DFT results

orthorhombic CuTaWSe<sub>4</sub> (Pmn2<sub>1</sub>, no. 31) was studied in r²SCAN, where its shear modulus of elasticity equals 45 GPa and its Young's modulus equals 114 GPa.